## GeSi<sub>3</sub>C<sub>3</sub>Sn [Cm]
r2SCAN results
remark: doubtful: the gap is so narrow that the bands may be inverted
electron effective mass: 0.23 electron masses

## Zn<sub>3</sub>Hg<sub>3</sub>S<sub>4</sub>Te<sub>2</sub> [Cm]
r2SCAN results
electron effective mass: 0.07 electron masses

## AgAuRb<sub>2</sub>Se<sub>2</sub> [C2/m]
BEEF-vdW results
electron effective mass: 0.51 electron masses

## AgHg2BS4 [I-4]
mBJ results
electron effective mass: 0.21 electron masses

## Al<sub>2</sub>PbS<sub>4</sub> [I422]
revTPSS results
electron effective mass: 0.27 electron masses

## In<sub>2</sub>LiKSe<sub>4</sub> [I-4]
PBEsol+D3 results
electron effective mass: 0.23 electron masses

## CuInSiTe4 [I-4]
PBEsol results
electron effective mass: 0.49 electron masses

## AlGa<sub>4</sub>As<sub>2</sub>N<sub>3</sub> [P1]
PBEsol results
electron effective mass: 0.09 electron masses

## NbLu<sub>2</sub>KO<sub>6</sub> [C2/m]
LDA results
remark: doubtful
electron effective mass: 2.66 electron masses

## Ge4MgSSe4 [R3m]
HISS results
remark: doubtful: it relaxed to a cell whose proportions differ from the given one's by over 8%
electron effective mass: 0.30 electron masses

## aluminum vanadate [Cmcm]
PBEsol results
remark: doubtful
electron effective mass: 2.28 electron masses

## In<sub>3</sub>AlZn<sub>2</sub>O<sub>8</sub> [R-3m]
r²SCAN+D4 results
electron effective mass: 0.25 electron masses

## BaCdOPo [P63mc]
TASK results
electron effective mass: 0.18 electron masses

## TaRb<sub>2</sub>SCl<sub>5</sub> [I4mm]
WC results
remark: doubtful
electron effective mass: 1.80 electron masses

## Ga<sub>2</sub>CuLiSe<sub>2</sub>S<sub>2</sub> [C2]
rev-vdW-DF2 results
electron effective mass: 0.15 electron masses

## Ba2SrS3 [P-3m1]
TASK results
electron effective mass: 0.44 electron masses

## CdCaBaP<sub>2</sub> [Cmc2<sub>1</sub>]
LDA results
electron effective mass: 0.35 electron masses

## Cd6Zn2SSe7 [P3m1]
HSE06 results
electron effective mass: 0.12 electron masses

## In₂AlGaTe₄ [P1]
r2SCAN results
electron effective mass: 0.26 electron masses

## Zn<sub>3</sub>CdSeTe<sub>3</sub> [Amm2]
PBEsol+D3(BJ) results
electron effective mass: 0.09 electron masses

## InYFr<sub>2</sub>I<sub>6</sub> [Fm-3m]
PBEsol results
electron effective mass: 0.48 electron masses

## HgZnMg<sub>4</sub>O<sub>6</sub> [C2/m]
BEEF-vdW results
electron effective mass: 0.26 electron masses

## AlIn<sub>2</sub>ScN<sub>4</sub> [Pmm2]
r²SCAN+D3(BJ)-ATM results
electron effective mass: 0.19 electron masses

## PtSr<sub>2</sub>Se [R-3m]
TASK results
electron effective mass: 0.31 electron masses